Relaxed structures from a DFT study of the reaction O-H* + O-GeI3* → (O)2GeI2* + HI (later ligand exchange; following O-H* + GeI4 → O-GeI3* + HI; the grafted Ge is bonded to one O of the surface) on amorphous SiO2 with 4.1 OH per nm²

They can include metastable forms and reference structures, such as a clean host or a free molecule. Learned potentials proposed many of the starting structures, and made any amorphous part.

A slab (GeH11I3O60Si29), relaxed in r2SCAN+rVV10 with the first 34 atoms held:
104
Lattice="12.0481 0 0 -0.1842 12.0409 0 0 0 25" pbc="T T F"
H 6.495 8.504 6
H 1.397 2.37 6.221
H 5.891 4.253 6.189
H 11.44 11.547 6.235
O 0.269 11.591 6.618
O 0.771 2.226 6.933
O 8.161 3.645 7.092
H 10.633 4.226 7.212
Si 6.606 3.958 7.436
Si 6.571 8.685 7.449
Si 0.771 0.764 7.654
O 7.192 10.182 7.744
H 2.94 4.14 7.884
Si 9.444 3.98 8.027
O 5.941 2.668 8.148
O 7.549 7.546 8.092
O 5.076 8.57 8.086
O 2.237 0.405 8.21
O 6.488 5.182 8.481
O 9.145 0.083 8.704
O 11.695 0.874 8.784
O 9.067 5.368 8.81
O 3.884 10.753 8.875
O 9.703 2.679 8.951
Si 7.654 6.183 8.968
Si 7.948 10.878 9.001
Si 3.326 0.06 9.347
Si 10.2 1.178 9.301
Si 4.285 9.267 9.312
O 8.806 9.659 9.647
O 2.968 8.441 9.835
O 6.863 11.426 10.101
O 5.329 9.28 10.562
O 2.308 11.819 10.685
Si 3.008 4.289 9.332
O 2.984 5.883 9.478
O 4.471 1.165 9.661
Si 5.367 2.516 9.671
O 4.383 3.748 9.987
O 1.803 3.567 10.147
O 7.317 6.419 10.535
Si 2.842 7.025 10.581
O 6.531 2.624 10.812
O 10.349 1.089 10.902
Si 9.203 9.468 11.211
O 1.401 6.812 11.302
O 10.697 9.976 11.477
O 11.732 3.263 11.569
O 4.132 7.03 11.578
Si 1.3 3.304 11.667
O 9 7.956 11.714
Si 7.112 11.486 11.704
O 9.049 3.171 11.786
Si 10.455 2.345 11.93
Si 4.958 8.403 11.91
O 7.96 0.859 12.045
Si 7.611 2.434 12.014
Si 7.651 7.084 11.963
Si 2.014 0.281 12.143
O 8.19 10.361 12.099
O 1.959 1.915 12.227
O 0.338 11.782 12.365
O 6.406 8.001 12.49
O 1.706 4.579 12.618
O 5.87 11.308 12.725
Si 1.184 6.12 12.759
O 3.962 9.259 12.846
Si 11.437 10.561 12.788
O 7.93 6.049 13.167
O 0.259 9.31 13.331
O 2.772 11.63 13.272
O 10.725 1.797 13.416
O 11.723 6.124 13.378
O 7.134 2.762 13.526
O 1.969 7.163 13.743
O 10.355 11.191 13.839
Si 3.377 10.282 13.957
Si 1.185 8.465 14.363
Si 5.964 11.271 14.376
Si 10.307 0.647 14.477
H 8.029 10.404 14.5
Si 8.235 6.469 14.719
O 9.706 7.183 14.736
O 8.763 0.954 14.833
O 6.239 0.724 14.943
Si 7.392 1.852 14.876
Si 11.206 6.63 14.851
O 2.291 9.506 14.887
O 7.146 10.258 14.858
O 4.584 10.673 14.938
H 7.043 8.358 15.132
O 7.12 7.418 15.362
O 0.143 7.8 15.42
O 8.338 5.116 15.622
O 11.253 0.66 15.781
O 11.177 5.378 15.895
I 1.939 3.322 15.974
H 9.224 4.956 15.979
H 7.52 3.701 16.066
O 7.299 2.757 16.187
H 11.101 1.322 16.464
Ge 0.172 4.643 17.123
I 10.558 3.185 18.327
I 1.107 6.389 18.631

A slab (GeH11I3O60Si29), relaxed in r2SCAN+rVV10 with the first 34 atoms held:
104
Lattice="12.0481 0 0 -0.1842 12.0409 0 0 0 25" pbc="T T F"
H 6.495 8.504 6
H 1.397 2.37 6.221
H 5.891 4.253 6.189
H 11.44 11.547 6.236
O 0.269 11.59 6.618
O 0.771 2.226 6.933
O 8.161 3.645 7.092
H 10.634 4.226 7.212
Si 6.606 3.958 7.436
Si 6.571 8.685 7.449
Si 0.771 0.764 7.654
O 7.192 10.182 7.744
H 2.94 4.14 7.884
Si 9.444 3.98 8.027
O 5.941 2.668 8.148
O 7.549 7.546 8.092
O 5.076 8.57 8.086
O 2.237 0.405 8.21
O 6.488 5.182 8.481
O 9.145 0.083 8.704
O 11.695 0.874 8.784
O 9.067 5.368 8.81
O 3.884 10.753 8.875
O 9.703 2.679 8.951
Si 7.654 6.183 8.968
Si 7.948 10.878 9
Si 3.326 0.06 9.346
Si 10.2 1.178 9.301
Si 4.285 9.267 9.312
O 8.806 9.659 9.647
O 2.968 8.441 9.835
O 6.863 11.426 10.101
O 5.329 9.28 10.562
O 2.308 11.819 10.685
Si 3.008 4.289 9.332
O 2.985 5.884 9.477
O 4.471 1.165 9.661
Si 5.366 2.516 9.671
O 4.383 3.749 9.987
O 1.803 3.568 10.146
O 7.318 6.42 10.535
Si 2.842 7.024 10.58
O 6.53 2.624 10.813
O 10.35 1.09 10.902
Si 9.203 9.469 11.211
O 1.401 6.811 11.301
O 10.697 9.978 11.478
O 11.732 3.265 11.567
O 4.132 7.029 11.578
Si 1.3 3.304 11.667
O 9.001 7.957 11.714
Si 7.112 11.486 11.704
O 9.048 3.172 11.785
Si 10.455 2.347 11.928
Si 4.959 8.402 11.91
O 7.961 0.859 12.045
Si 7.611 2.434 12.014
Si 7.652 7.084 11.963
Si 2.015 0.282 12.143
O 8.19 10.362 12.099
O 1.958 1.916 12.226
O 0.339 11.782 12.368
O 6.406 8 12.49
O 1.706 4.579 12.619
O 5.87 11.308 12.725
Si 1.185 6.12 12.759
O 3.963 9.259 12.846
Si 11.436 10.563 12.79
O 7.934 6.048 13.166
O 0.254 9.309 13.335
O 2.774 11.63 13.271
O 10.724 1.801 13.416
O 11.725 6.123 13.38
O 7.135 2.763 13.526
O 1.97 7.165 13.74
O 10.353 11.195 13.839
Si 3.378 10.282 13.956
Si 1.185 8.466 14.364
Si 5.965 11.271 14.376
Si 10.308 0.651 14.477
H 8.032 10.409 14.506
Si 8.24 6.463 14.719
O 9.709 7.18 14.739
O 8.764 0.957 14.837
O 6.239 0.724 14.942
Si 7.392 1.853 14.876
Si 11.209 6.628 14.853
O 2.291 9.508 14.886
O 7.147 10.259 14.859
O 4.585 10.672 14.937
H 7.041 8.345 15.135
O 7.123 7.407 15.367
O 0.146 7.798 15.422
O 8.348 5.106 15.617
O 11.258 0.664 15.778
O 11.183 5.376 15.898
I 1.973 3.356 16.008
H 9.233 4.951 15.976
H 7.522 3.699 16.07
O 7.291 2.758 16.188
H 11.115 1.331 16.458
Ge 0.177 4.655 17.136
I 10.571 3.178 18.328
I 1.072 6.414 18.653

A slab (GeH10I2O60Si29), relaxed in r2SCAN+rVV10 with the first 34 atoms held:
102
Lattice="12.0481 0 0 -0.1842 12.0409 0 0 0 25" pbc="T T F"
H 6.495 8.504 6
H 1.397 2.37 6.221
H 5.891 4.253 6.189
H 11.44 11.547 6.236
O 0.269 11.59 6.618
O 0.771 2.226 6.933
O 8.161 3.645 7.092
H 10.634 4.226 7.212
Si 6.606 3.958 7.436
Si 6.571 8.685 7.449
Si 0.771 0.764 7.654
O 7.192 10.182 7.744
H 2.94 4.14 7.884
Si 9.444 3.98 8.027
O 5.941 2.668 8.148
O 7.549 7.546 8.092
O 5.076 8.57 8.086
O 2.237 0.405 8.21
O 6.488 5.182 8.481
O 9.145 0.083 8.704
O 11.695 0.874 8.784
O 9.067 5.368 8.81
O 3.884 10.753 8.875
O 9.703 2.679 8.951
Si 7.654 6.183 8.968
Si 7.948 10.878 9
Si 3.326 0.06 9.346
Si 10.2 1.178 9.301
Si 4.285 9.267 9.312
O 8.806 9.659 9.647
O 2.968 8.441 9.835
O 6.863 11.426 10.101
O 5.329 9.28 10.562
O 2.308 11.819 10.685
Si 3.017 4.301 9.331
O 3.008 5.896 9.467
O 4.469 1.166 9.66
Si 5.364 2.515 9.666
O 4.388 3.751 9.987
O 1.811 3.602 10.159
O 7.329 6.404 10.544
Si 2.844 7.024 10.581
O 6.537 2.616 10.795
O 10.359 1.1 10.901
Si 9.196 9.468 11.214
O 1.405 6.793 11.298
O 11.737 3.291 11.547
O 10.682 9.996 11.488
O 4.129 7.035 11.585
Si 1.304 3.325 11.676
O 8.999 7.954 11.717
Si 7.114 11.495 11.701
O 9.051 3.189 11.75
Si 10.462 2.375 11.906
Si 4.962 8.404 11.913
O 7.979 0.863 12.037
Si 7.623 2.438 11.987
Si 7.656 7.073 11.973
Si 2.012 0.295 12.138
O 8.177 10.357 12.102
O 1.957 1.928 12.214
O 0.329 11.809 12.366
O 6.408 7.991 12.488
O 1.696 4.584 12.654
O 5.869 11.336 12.719
Si 1.184 6.131 12.772
Si 11.425 10.592 12.793
O 3.979 9.271 12.852
O 7.937 6.053 13.201
O 0.257 9.349 13.335
O 2.772 11.64 13.262
O 10.723 1.847 13.4
O 11.726 6.149 13.395
O 7.145 2.78 13.492
O 1.97 7.199 13.728
O 10.341 11.229 13.85
Si 3.386 10.301 13.953
Si 1.187 8.495 14.358
H 8.025 10.41 14.426
Si 5.968 11.298 14.37
Si 10.317 0.709 14.462
Si 8.25 6.536 14.734
O 9.705 7.285 14.697
O 8.775 1.009 14.848
O 7.163 10.293 14.844
O 6.251 0.749 14.935
Si 7.39 1.888 14.851
Si 11.197 6.681 14.853
O 2.297 9.533 14.883
O 4.591 10.699 14.935
H 7.052 8.424 15.139
O 7.122 7.481 15.361
O 0.145 7.847 15.417
O 11.316 0.885 15.72
O 8.421 5.238 15.731
O 11.159 5.461 15.926
H 7.463 3.775 15.988
O 7.227 2.842 16.122
H 11.42 0.162 16.34
Ge 9.74 5.24 16.95
I 9.953 3.133 18.194
I 9.433 7.196 18.469

A slab (GeH10I2O60Si29), relaxed in r2SCAN+rVV10 with the first 34 atoms held:
102
Lattice="12.0481 0 0 -0.1842 12.0409 0 0 0 25" pbc="T T F"
H 6.495 8.504 6
H 1.397 2.37 6.221
H 5.891 4.253 6.189
H 11.44 11.547 6.236
O 0.269 11.59 6.618
O 0.771 2.226 6.933
O 8.161 3.645 7.092
H 10.634 4.226 7.212
Si 6.606 3.958 7.436
Si 6.571 8.685 7.449
Si 0.771 0.764 7.654
O 7.192 10.182 7.744
H 2.94 4.14 7.884
Si 9.444 3.98 8.027
O 5.941 2.668 8.148
O 7.549 7.546 8.092
O 5.076 8.57 8.086
O 2.237 0.405 8.21
O 6.488 5.182 8.481
O 9.145 0.083 8.704
O 11.695 0.874 8.784
O 9.067 5.368 8.81
O 3.884 10.753 8.875
O 9.703 2.679 8.951
Si 7.654 6.183 8.968
Si 7.948 10.878 9
Si 3.326 0.06 9.346
Si 10.2 1.178 9.301
Si 4.285 9.267 9.312
O 8.806 9.659 9.647
O 2.968 8.441 9.835
O 6.863 11.426 10.101
O 5.329 9.28 10.562
O 2.308 11.819 10.685
Si 3.012 4.298 9.331
O 3 5.895 9.464
O 4.468 1.166 9.658
Si 5.362 2.516 9.664
O 4.384 3.751 9.986
O 1.806 3.602 10.159
O 7.312 6.408 10.54
Si 2.833 7.022 10.575
O 6.542 2.624 10.779
O 10.351 1.094 10.902
Si 9.201 9.476 11.215
O 1.393 6.793 11.293
O 10.689 9.987 11.501
O 11.733 3.285 11.55
O 4.117 7.034 11.582
O 9.052 3.184 11.746
Si 1.3 3.321 11.675
O 8.991 7.955 11.709
Si 7.111 11.486 11.715
Si 10.459 2.364 11.914
Si 4.943 8.407 11.904
Si 7.616 2.446 11.981
Si 7.655 7.078 11.957
Si 2.011 0.294 12.139
O 7.948 0.869 12.058
O 8.174 10.349 12.089
O 1.957 1.927 12.216
O 0.335 11.799 12.362
O 6.379 7.957 12.509
O 1.697 4.586 12.651
O 5.88 11.293 12.746
Si 1.185 6.133 12.769
Si 11.41 10.606 12.813
O 3.979 9.262 12.865
O 7.948 6.051 13.186
O 2.78 11.644 13.258
O 10.72 1.841 13.404
O 11.731 6.136 13.41
O 0.231 9.355 13.373
O 7.118 2.844 13.466
O 1.967 7.209 13.718
O 10.333 11.264 13.84
Si 3.394 10.314 13.958
Si 1.188 8.506 14.367
Si 5.989 11.327 14.405
Si 10.269 0.711 14.481
H 6.39 7.66 14.624
Si 8.289 6.554 14.696
O 9.733 7.289 14.718
Si 7.344 1.953 14.833
O 6.21 0.813 14.886
O 8.76 1.147 14.87
Si 11.225 6.674 14.871
O 2.309 9.534 14.884
O 4.597 10.705 14.94
H 7.32 9.582 15.039
O 7.266 10.545 14.978
O 7.172 7.632 15.187
O 0.178 7.821 15.441
O 11.241 0.734 15.773
O 8.393 5.306 15.757
O 11.151 5.446 15.94
H 7.381 3.84 15.972
O 7.126 2.915 16.098
H 11.201 1.512 16.337
Ge 9.726 5.263 16.959
I 9.88 3.115 18.167
I 9.449 7.193 18.503

A slab (GeH10I2O60Si29), relaxed in r2SCAN+rVV10 with the first 34 atoms held:
102
Lattice="12.0481 0 0 -0.1842 12.0409 0 0 0 25" pbc="T T F"
H 6.495 8.504 6
H 1.397 2.37 6.221
H 5.891 4.253 6.189
H 11.44 11.547 6.236
O 0.269 11.59 6.618
O 0.771 2.226 6.933
O 8.161 3.645 7.092
H 10.634 4.226 7.212
Si 6.606 3.958 7.436
Si 6.571 8.685 7.449
Si 0.771 0.764 7.654
O 7.192 10.182 7.744
H 2.94 4.14 7.884
Si 9.444 3.98 8.027
O 5.941 2.668 8.148
O 7.549 7.546 8.092
O 5.076 8.57 8.086
O 2.237 0.405 8.21
O 6.488 5.182 8.481
O 9.145 0.083 8.704
O 11.695 0.874 8.784
O 9.067 5.368 8.81
O 3.884 10.753 8.875
O 9.703 2.679 8.951
Si 7.654 6.183 8.968
Si 7.948 10.878 9
Si 3.326 0.06 9.346
Si 10.2 1.178 9.301
Si 4.285 9.267 9.312
O 8.806 9.659 9.647
O 2.968 8.441 9.835
O 6.863 11.426 10.101
O 5.329 9.28 10.562
O 2.308 11.819 10.685
Si 3.016 4.3 9.331
O 3.008 5.896 9.466
O 4.469 1.165 9.659
Si 5.363 2.515 9.666
O 4.387 3.75 9.987
O 1.81 3.601 10.16
O 7.328 6.405 10.543
Si 2.845 7.024 10.58
O 6.536 2.616 10.793
O 10.354 1.097 10.902
Si 9.198 9.47 11.214
O 1.404 6.791 11.294
O 11.736 3.285 11.548
O 10.684 9.995 11.494
O 4.129 7.034 11.584
O 9.049 3.188 11.749
Si 1.303 3.322 11.675
O 8.999 7.955 11.716
Si 7.113 11.493 11.702
Si 10.458 2.371 11.908
Si 4.96 8.405 11.913
O 7.97 0.864 12.047
Si 7.62 2.44 11.987
Si 7.655 7.076 11.971
Si 2.012 0.292 12.14
O 8.178 10.358 12.1
O 1.957 1.926 12.215
O 0.331 11.805 12.369
O 6.407 7.992 12.488
O 1.695 4.582 12.654
O 5.868 11.326 12.719
Si 1.184 6.13 12.768
Si 11.422 10.594 12.802
O 3.977 9.269 12.852
O 7.936 6.057 13.201
O 2.774 11.637 13.262
O 10.714 1.846 13.402
O 11.723 6.142 13.389
O 0.245 9.348 13.35
O 7.14 2.793 13.49
O 1.965 7.199 13.724
O 10.336 11.241 13.846
Si 3.385 10.297 13.955
Si 1.184 8.493 14.365
Si 5.967 11.297 14.369
Si 10.31 0.705 14.474
H 8.044 10.448 14.498
Si 8.247 6.543 14.731
O 9.709 7.277 14.703
Si 7.378 1.898 14.848
Si 11.2 6.672 14.849
O 6.247 0.752 14.923
O 8.774 1.039 14.864
O 2.299 9.527 14.885
O 7.161 10.297 14.856
O 4.593 10.695 14.935
H 7.06 8.437 15.141
O 7.127 7.493 15.361
O 0.15 7.827 15.423
O 8.407 5.241 15.729
O 11.292 0.731 15.752
O 11.154 5.439 15.914
H 7.42 3.786 15.982
O 7.201 2.851 16.121
H 11.258 1.498 16.332
Ge 9.731 5.239 16.933
I 9.956 3.095 18.153
I 9.44 7.149 18.498
